Simulation summary

CIN (space group Pmmn) was studied in r2SCAN+D3(BJ), where its m$_e$* equals 1.12 m0. Within MACE-MPA-0 (machine-learned potential), CoPtNiGa (space group P4/nmm) is found to have a G$_H$ of 65.97 GPa, an E$_{VRH}$ of 176.7 GPa, a c$_{11}$ of 242.9 GPa, a c$_{12}$ of 154.4 GPa, a c$_{13}$ of 158.4 GPa and a c$_{33}$ of 219.2 GPa.